Simulation summary

| formula | space group | method | electrons per atom (filled shells, Cs 5p) | band centre from the valence band top (filled shells, Cs 5p) [eV] | electrons per atom (filled shells, Tm 5d) | electrons per atom (filled shells, S 3p) | band centre from the valence band top (filled shells, S 3p) [eV] |
|---|---|---|---|---|---|---|---|
| CsTmS2 | R-3m | r2SCAN+rVV10 | 5.9 | -8.11 | 1.8 | 4.9 | -1.49 |